First-principles data

beryllium telluride (space group P-3m1, trigonal) / G0W0+BSE / index of refraction n at a wavelength of 589 nm accounting for electron-hole attraction: 2.787; vs expt.: BeTe (F-43m): refractive index 2.65 (at 589 nm)
Ca2HfZrSbP3 (space group Pm), +0.5% biaxial strain in the (001) plane / r2SCAN / lowest ω_opt(Γ) (< 0 if imaginary): 78.34 cm-1
MgCdZn2Te4 (space group I-4) / LDA / hole effective mass mh* harmonically averaged over directions: 0.212 mₑ / E_mix (ref. MgZnTe2 and CdZnTe2, both I-42d): 0.412 meV/atom
PbSSe2Sn3Te (space group Pmm2, orthorhombic) / r2SCAN / average distance from Sn to its 6 nearest neighbors: 3.067 Å